Calculations on Ca4AsNSe [I4mm] with r2SCAN yield a nearest neighbours (Ca–N) of 2.33 Å, a nearest neighbours (Ca–Se) of 2.95 Å and a nearest neighbours (Ca–As) of 2.96 Å.
Calculations on BaIn [#139] with r2SCAN yield a plasma frequency of 2.74 eV, a rms Fermi velocity of 3.73 ×10⁵ m/s, a resistivity times mean free path of 26.3 ×10⁻¹⁶ Ω m², a lowest plasma frequency of 1.98 eV, a highest plasma frequency of 3.83 eV and a resistivity times mean free path along best axis of 13.8 ×10⁻¹⁶ Ω m².
With r2SCAN, we obtain for BaYCu10 [#47] a colour CIELAB (L*) of 80, a colour CIELAB (a*) of 4, a colour CIELAB (b*) of 5 and a colour CIELAB (C*) of 7.
Calculations on FrCm2F8 [C2/m] with r2SCAN yield a net moment of 13 μB per formula unit, a magnetisation of 0.84 T and a spin polarisation at Fermi level of 100 %.
Calculations on Sr5La5CuNi4O20 [#1] with r2SCAN+U yield a volume of 13 Å³/atom.
Calculations on Nb2Cr4Ga3C3 [#15] with r2SCAN yield a volume of 12 Å³/atom.
With r2SCAN, we obtain for Sc6PdGa3 [P21/m] a site moments (Pd) of 0.04 μB.
Calculations on PdTi2S4 [#12] with r2SCAN yield a nearest neighbours (Ti–S) of 2.41 Å and a nearest neighbours (Pd–S) of 2.50 Å.
With r2SCAN, we obtain for Ca4GaBi [#15] a field gradient Vzz (Ga) of 10.1 ×10²¹ V/m², a field gradient's asymmetry (Ga) of 0.29, a quadrupole coupling size (Ga) of 41.9 MHz, a highest NQR line (Ga) of 21.3 MHz, a field gradient Vzz (Bi) of 17.5 ×10²¹ V/m² and a field gradient's asymmetry (Bi) of 0.50.
With r2SCAN+rVV10, we obtain for Cs5AuPoO2 [#123] a mean Bader basin volume (Cs) of 38.6 Å³, a mean Bader basin volume (Au) of 35.6 Å³, a mean Bader basin volume (Po) of 65.2 Å³ and a mean Bader basin volume (O) of 16.1 Å³.
Calculations on Si (silicon) [#12] with r2SCAN yield a bulk over shear modulus of 1.49, a longitudinal sound speed of 8.67 km/s, a transverse sound speed of 5.16 km/s, a mean sound speed of 5.71 km/s, a Debye temperature of 616 K and a minimum lattice thermal conductivity of 1.4 W/(m K). In experiments on Si (Fd-3m), the longitudinal speed of sound is 8.43 km/s (approximate) and the transverse speed of sound is 5.39 km/s (single crystal). In experiments on Si (diamond, Fd-3m), the Debye temperature is 645 K (300 K).
Calculations on BiSbCl6 [#1] with r2SCAN+rVV10 yield a mean Bader charge (Bi) of 1.75 e, a mean Bader charge (Sb) of 1.70 e and a mean Bader charge (Cl) of -0.57 e.
With r2SCAN shifted to the HSE06 gap, we obtain for Mg2C3 (magnesium sesquicarbide) [#58] a refractive index at 589 nm (along a) of 3.02, a refractive index at 589 nm (along b) of 2.42 and a refractive index at 589 nm (along c) of 1.94.
Calculations on AuScTe2 [#113] with r2SCAN+rVV10 yield a bulk modulus of 58 GPa.
Calculations on RbPbVS4 [#11] with r2SCAN+rVV10 yield a hole mass (along b) of 0.99 m_e, a hole mass (at 21° from the normal to the bc plane) of 1.8 m_e and a hole mass (at 10° from [10−1]) of 3.8 m_e.
Calculations on Fe4Ni7Pt [#2] with r2SCAN yield a resistivity times mean free path along worst axis of 13.2 ×10⁻¹⁶ Ω m² and a spin polarisation of current of 82 %.